HSE06 run on SrMgZn2Ga2 (P-3m1) (remark: doubtful: it includes the strain energy of another functional's geometry) finished: ΔH_f = -0.30 eV per atom
PBEsol run on Si4CGe3 (P3m1) finished: ΔH_f = 0.28 eV per atom
mBEEF run on Ru5Ir2Si2Ge2 (P3m1) (remark: doubtful: it includes the strain energy of another functional's geometry) finished: ΔH_f = -0.14 eV per atom
r²SCAN run on ZrTaPd8 (Cmmm) finished: ΔH_f = -0.24 eV per atom